RbKMg2Bi2 (P4mm) was studied in LDA, where its calculated largest Eg near the Fermi energy equals 0.283 eV and its calculated E_gap (HOMO-LUMO) equals 0.283 eV. A neutral Lu vacancy in LaLuAl2O6 (Imm2) (40-atom cell) was studied in r²SCANh, where its calculated largest Eg near the Fermi energy equals 5.119 eV, its calculated E_gap (HOMO-LUMO) equals 0.446 eV, its total magnetization of the cell equals 2.999 μB and its maximum local spin moment equals 0.554 μB. Within HSE06, C at the O position (CO) (site 5 of 7) in Ba₂Ti₁₃O₂₂ (Cmce) (1 of 44 replaced) is found to have a calculated largest Eg near the Fermi energy of 0.345 eV and a calculated E_gap (HOMO-LUMO) of 0.345 eV. Within PBEsol, BeCdZn₂S₄ (Cm) is found to have a calculated largest Eg near the Fermi energy of 1.963 eV and a calculated E_gap (HOMO-LUMO) of 1.963 eV. Ga₆AlP₆As (R3m) was studied in PBEsol, where its calculated largest Eg near the Fermi energy equals 1.163 eV and its calculated E_gap (HOMO-LUMO) equals 1.163 eV. Within HSE06, Er substituting for Sn (site 1 of 3) in Sn3Si5 (Pm) (1 in 12) is found to have a calculated largest Eg near the Fermi energy of 0.265 eV and a calculated E_gap (HOMO-LUMO) of 0.000 eV. A neutral S self-interstitial (Sᵢ) in WMoSSe₃ (R3m) (24-atom supercell) was studied in HISS (remark: doubtful: the cell, or its vacuum, may be too small for this result), where its calculated largest Eg near the Fermi energy equals 0.364 eV and its calculated E_gap (HOMO-LUMO) equals 0.364 eV. Sb at the Pb position (SbPb) in PbZn₃S₄ (P-43m) (1 of 4 replaced) was studied in rSCAN, where its calculated largest Eg near the Fermi energy equals 1.050 eV and its calculated E_gap (HOMO-LUMO) equals 0.000 eV. A neutral Sb self-interstitial (Sbᵢ) in GaAl₂PSb₂ (Cm) (30-atom supercell) was studied in HLE17 (remark: doubtful), where its calculated largest Eg near the Fermi energy equals 0.445 eV and its calculated E_gap (HOMO-LUMO) equals 0.000 eV. Within PBEsol, N at the O position (NO) in Fr₃OI (P6₃/mmc) (1 of 6 replaced) is found to have a calculated largest Eg near the Fermi energy of 0.514 eV and a calculated E_gap (HOMO-LUMO) of 0.514 eV. Within HISS, a neutral Zn-on-Sc antisite in Sc4CdZnO8 (F-43m) (28-atom cell) is found to have a calculated largest Eg near the Fermi energy of 4.413 eV, a calculated E_gap (HOMO-LUMO) of 0.084 eV, a total magnetization of the cell of 1 μB and a maximum local spin moment of 0.260 μB. O at the F position (OF) in sodium hexafluorotitanate (P-31m) (1 of 18 replaced) was studied in HSE06, where its calculated largest Eg near the Fermi energy equals 3.567 eV, its calculated E_gap (HOMO-LUMO) equals 3.567 eV, its total magnetization of the cell equals 1 μB and its maximum local spin moment equals 0.848 μB. Sb₄SSeTe₄ (R3m) was studied in HSE06+D3(BJ), where its calculated largest Eg near the Fermi energy equals 0.242 eV and its calculated E_gap (HOMO-LUMO) equals 0.242 eV. Within r²SCAN, Lu at the Zr position (LuZr) in cubic magnesium hexafluorozirconate (1 of 4 replaced) is found to have a calculated largest Eg near the Fermi energy of 7.353 eV and a calculated E_gap (HOMO-LUMO) of 0.000 eV. Y₅ErO₉ (P31m) (middle pair) was studied in HISS (remark: doubtful), where its calculated largest Eg near the Fermi energy equals 6.582 eV and its calculated E_gap (HOMO-LUMO) equals 6.582 eV. Within PBEsol, a neutral Ga-site vacancy (VGa) (5-fold site) in Mg₃Ga₂O₆ (R3m) (33-atom supercell) is found to have a calculated largest Eg near the Fermi energy of 2.210 eV and a calculated E_gap (HOMO-LUMO) of 0.000 eV.